Calculated properties

Measurements on PbO2 (III) find a bulk modulus of 223 GPa. Calculations on PbO2 (space group I41/amd) with r2SCAN meta-GGA yield a bulk modulus of 112 GPa.

With r2SCAN meta-GGA, we obtain for CuV2Te2O10 (space group P-1) a bulk modulus of 64 GPa.